{"compound": "GeO2 (germania)", "space_group": "P41212, no. 92", "method": "r2SCAN+rVV10", "net spin moment [μ_B/atom]": 0.00}
{"compound": "Cs2Pt3Te4", "space_group": "Fmmm", "method": "r2SCAN+rVV10", "net spin moment [μ_B/atom]": 0.00}
{"compound": "Li3NbO4", "space_group": "Pmn21", "method": "HSE06", "net spin moment [μ_B/atom]": 0.00}
{"compound": "Na2PbMgO4", "space_group": "P2/m, no. 10", "method": "r²SCAN", "net spin moment [μ_B/atom]": 0.00}
{"compound": "NaCoSe2", "space_group": "P-3m1, no. 164", "method": "r²SCAN", "net spin moment [μ_B/atom]": 0.00}
{"compound": "Ru3Be", "space_group": "P4/nmm, no. 129", "method": "r²SCAN", "net spin moment [μ_B/atom]": 0.00}
{"compound": "WAl12", "space_group": "Im-3, no. 204", "method": "r²SCAN", "net spin moment [μ_B/atom]": 0.00}
{"compound": "Mg7H12F2", "space_group": "Cm", "method": "HSE06", "net spin moment [μ_B/atom]": 0.00}
{"compound": "Hg3Br2", "space_group": "C2/m, no. 12", "method": "r2SCAN+rVV10", "net spin moment [μ_B/atom]": 0.00}
{"compound": "LiAg2", "space_group": "P-3m1, no. 164", "method": "optB86b-vdW", "net spin moment [μ_B/atom]": 0.00}
{"compound": "LaMgPb", "space_group": "I4/mmm, no. 139", "method": "r²SCAN", "net spin moment [μ_B/atom]": 0.00}
{"compound": "BaMg4Si2H2", "space_group": "P42/mnm, no. 136", "method": "r²SCAN", "net spin moment [μ_B/atom]": 0.00}
{"compound": "Ti2CSe", "space_group": "P63/mmc, no. 194", "method": "r²SCAN", "net spin moment [μ_B/atom]": 0.00}
{"compound": "CsKI2", "space_group": "Fm-3m, no. 225", "method": "r2SCAN+rVV10", "net spin moment [μ_B/atom]": 0.00}
{"compound": "LaPtGa3", "space_group": "I4mm", "method": "r²SCAN", "net spin moment [μ_B/atom]": 0.00}
{"compound": "Cs3Zr4Se8", "space_group": "R3m, no. 160", "method": "r2SCAN+rVV10", "net spin moment [μ_B/atom]": 0.00}
{"compound": "Zr2HI6", "space_group": "Amm2, no. 38", "method": "optB86b-vdW", "net spin moment [μ_B/atom]": 0.00}
{"compound": "SrMgHg2", "space_group": "P4/mmm, no. 123", "method": "r²SCAN", "net spin moment [μ_B/atom]": 0.00}
{"compound": "Y2MgSn2", "space_group": "P4/mbm", "method": "PBE", "net spin moment [μ_B/atom]": 0.00}
{"compound": "CaPtP", "space_group": "P63/mmc, no. 194", "method": "r2SCAN+rVV10", "net spin moment [μ_B/atom]": 0.00}
{"compound": "β-chromium oxide hydroxide", "space_group": "Pmn21, no. 31", "method": "r2SCAN+U", "net spin moment [μ_B/atom]": 0.00}
{"compound": "beta-antimony tribromide", "method": "r2SCAN+D4", "net spin moment [μ_B/atom]": 0.00}
{"compound": "Cs2AuBi", "space_group": "Cmcm, no. 63", "method": "r2SCAN+rVV10", "net spin moment [μ_B/atom]": 0.00}
{"compound": "PbIBr (lead bromide iodide)", "space_group": "Pmn21, no. 31", "method": "rev-vdW-DF2", "net spin moment [μ_B/atom]": 0.00}
{"compound": "Sc2H2O", "space_group": "P-3m1, no. 164", "method": "r²SCAN", "net spin moment [μ_B/atom]": 0.00}
{"compound": "Li2BaSi", "space_group": "Pmmn, no. 59", "method": "r²SCAN", "net spin moment [μ_B/atom]": 0.00}
{"compound": "V3RhH", "space_group": "Amm2, no. 38", "method": "r2SCAN+rVV10", "net spin moment [μ_B/atom]": 0.22}
{"compound": "CaNiGa2", "space_group": "Cmcm", "method": "r²SCAN", "net spin moment [μ_B/atom]": 0.00}
{"compound": "LiCaCl3", "space_group": "R3c, no. 161", "method": "r2SCAN+rVV10", "net spin moment [μ_B/atom]": 0.00}
{"compound": "ZnZrS2Cl2", "space_group": "P-3m1, no. 164", "method": "r2SCAN+D4", "net spin moment [μ_B/atom]": 0.00}
{"compound": "Ti4NbC4N", "space_group": "Imm2", "method": "r²SCAN", "net spin moment [μ_B/atom]": 0.00}
{"compound": "KNaB2O4", "space_group": "R32, no. 155", "method": "r²SCAN", "net spin moment [μ_B/atom]": 0.00}